{"formula": "AlGa5As3Sb3", "sg": "Cm, No. 8", "case": "neutral F at an interstitial site, calculated in a cell of 36 atoms", "xc": "r²SCAN", "largest displacement magnitude among host-lattice atoms [Å]": 0.440}
{"formula": "Sn3VS6Se2", "sg": "Cm, No. 8", "case": "neutral Cu at an interstitial site, calculated in a cell of 24 atoms", "xc": "r²SCAN", "largest displacement magnitude among host-lattice atoms [Å]": 0.227}
{"formula": "Y4CNSe2", "sg": "P2/m, No. 10", "case": "neutral native Y interstitial, calculated in a cell of 32 atoms", "xc": "r²SCAN", "largest displacement magnitude among host-lattice atoms [Å]": 0.547}
{"formula": "BiSb5Se3Te6", "sg": "P3m1, No. 156", "case": "neutral native Se interstitial, calculated in a cell of 45 atoms", "xc": "r2SCAN+D3(BJ)", "largest displacement magnitude among host-lattice atoms [Å]": 0.808}
{"formula": "GaIn3As4", "sg": "R3m, No. 160", "case": "neutral F at an interstitial site, calculated in a cell of 48 atoms", "xc": "r²SCAN", "largest displacement magnitude among host-lattice atoms [Å]": 0.298}
{"formula": "CdSr2TeO6", "sg": "C2/m, No. 12", "case": "neutral vacancy on the O sublattice (3-fold site), calculated in a cell of 30 atoms", "xc": "r²SCAN", "largest displacement magnitude among host-lattice atoms [Å]": 0.244}
{"formula": "GaZr2N", "sg": "P63/mmc, No. 194", "case": "neutral native Ga interstitial, calculated in a cell of 32 atoms", "xc": "r²SCAN", "largest displacement magnitude among host-lattice atoms [Å]": 0.888}
{"formula": "Ca3Pt3Cu", "sg": "Cmcm", "case": "neutral C interstitial, 42-atom cell", "xc": "r²SCAN", "largest displacement magnitude among host-lattice atoms [Å]": 0.483}